DFT results

According to DFT (r2SCAN), interfacial Zr at coincident Mo(110)/Ru(0001) (one solute atom per 1.05 nm², matched at 15:16 surface cells, rotated by 24.7°, Ru strained by 3% and 0.9%) (remark: not checked against measurements; an idealized interface, with no sites tried inside the Ru) has a minimum segregation energy over all sites, relative to a substitutional site in bulk Mo (negative if bound) of -0.46 eV.
At the DFT-PBEsol level, polar orthorhombic (Pca21) HfO2 with Ca on 3.12% of the cation sites and Ta on 6.25% of the cation sites (stress-free, one quasi-random Hf29Ta2CaO64 cell) (remark: not checked against measurements) shows an orientationally averaged ε_∞ of 5.18.
At the hybrid DFT (HSE06) level, O vacancy in amorphous In–Hf–O with a cation ratio In:Hf of 5:1 (mean over 7 sites with 4 In around the O site) (remark: a learned potential made the glass; probably too shallow; leaves out levels buried in the valence band; some of its traps are shallow in r2SCAN, and may ionise in a larger cell) shows a filled KS defect level vs. CBM, q = 0 of -1.06 eV.
According to r2SCAN with half a core hole, an O atom (neighbours Ga at 1.85 Å (which has 5 O), Ga at 1.88 Å (5 O), Ga at 1.94 Å (4 O); 2.62 Å from the defect) at an O vacancy (charge 0; the missing O was bonded to 3 Ga; nearest metals Ga at 1.5 Å, Ga at 1.6 Å, Ga at 2.1 Å, Ga at 3.3 Å and Ga at 3.4 Å) in amorphous indium gallium oxide with an atomic In:Ga ratio of 1:5 (remark: such values missed their lab check; a learned potential made the glass) has an O K-edge NEXAFS onset shift referenced to the same atom without the defect of -0.65 eV and a centre-of-gravity shift of the O K-edge absorption spectrum with respect to the same atom in the defect-free cell of 0.00 eV.
At the r2SCAN with HSE06 band edges level, the Br_Se defect in cubic ordered Mg₀.₁₂₅Zn₀.₈₇₅Se [F-43m] (an ordered alloy, on the 16e site with 3 Zn + 1 Mg neighbours at a mean 2.47 Å) (remark: this method missed its lab check) shows a q_max (stable charge states) of 1 e and a lowest stable charge state of 0.00 e.
At the r2SCAN+rVV10 level, the band of the Si-H stretch of SiH bonded to two Ge and Si (one mode per cell) at the reacting site after the step SiH2* → SiH* + H* (bridging neighbouring atoms of two dimers in one row (Ge and Ge)) on otherwise clean Si(001)-(2×1) surface (2.4 nm² cell) (remark: the product may have lower forms) shows a d_avg of the bonds involved in the stretching mode of 1.505 Å and a Cartesian interatomic force constant along the bond of 15.3 eV/Å².
According to r2SCAN ΔSCF on r2SCAN+rVV10 geometries, an N atom (in C6H18N3Sn; bonded to 2 C and Sn; one of 2 alike) of reacted Sn(NMe2)4 (split into C6H18N3Sn (on Cu) and C2H6N (on Cu)) on bare Cu(100) surface (coverage 0.99 per nm²) (remark: its lab check passed, but had no case like this; other products may be lower) has a BE(N 1s) relative to the Fermi edge with single-line experimental calibration of 397.54 eV.
According to r2SCAN+rVV10//rev-vdW-DF2, the reaction Al(N(CH3)2)2(iPr-amd)* → Al(N(CH3)2)2* + iPr-amd* on Al/Cu-terminated η2-CuAl(001) (axes b < c < a) (iPr-amd: N,N'-diisopropylacetamidinate) (remark: the same calculation in rev-vdW-DF2 missed its lab check; DFT didn't follow the whole path) has a forward barrier E_a,fwd, referenced to the adsorbed reactant of 1.43 eV and a transition-state energy referenced to the vapour-phase reactant of -1.42 eV.
At the r2SCAN ΔSCF level, Hf on Al's site next to Mg on Al's site in α-Al2O3 [R-3c] (charge 0, atom: Mg with 6 O at 1.90 to 2.14 Å, part of the defect) (remark: such values missed their lab check, which had only other elements; the frozen core may make Mg's shifts 10 to 20% too large) shows a Mg 2p core-level shift with respect to Mg_Al in the -1 charge state of 0.57 eV, an initial-state Mg 2p binding-energy shift with respect to the Mg_Al defect with charge -1 of 0.61 eV and a core-hole screening contribution to the Mg 2p binding-energy shift with respect to substitutional Mg_Al with charge -1 of -0.04 eV.
At the DD-RSH-CAM level, the Sr_C defect in orthorhombic Si₂CN₄ (silicon carbodiimide nitride) [Aea2] (remark: this charge state isn't settled) shows a shortest Sr–N bond length, q = +4 of 2.59 Å, a distance of the Sr atom from the lattice site, charge +4 of 3.11 Å, a shortest Sr–N bond length, q = +3 of 2.60 Å, a distance of the Sr atom from the lattice site, charge +3 of 2.51 Å, a shortest Sr–N bond length, q = +2 of 2.58 Å and a distance of the Sr atom from the lattice site, charge +2 of 2.30 Å.
At the r2SCAN + T-matrix and Boltzmann transport level, As on O's site in monoclinic ZrO2 [P21/c] (threefold O site, charge +5, As relaxed off the site, like an interstitial beside a vacancy, no free-carrier scattering, 1e20 defects/cm³, averaged over directions) (remark: this method missed its lab check on dopants that give free carriers; the defect's scattering is probably a little low; the host's anharmonic force constants fit less well than usual) shows a κ_lat(200 K) of 9.24 W m-1 K-1, a κ_lat(400 K) of 5.83 W m-1 K-1 and a κ_lat(600 K) of 4.46 W m-1 K-1.
According to hybrid DFT (HSE06), S_Ge-Sn_Ge in diamond-cubic germanium (net spin 1 μB at charge +1 and 0 μB at charge 0) (remark: it has rearranged away from the named sites; such energies were too low in their lab check) has a vertical PL energy, conduction band electron captured by the defect at q = +1 of 0.19 eV and a Franck-Condon photoionization energy for hole release from charge +1 of 0.61 eV.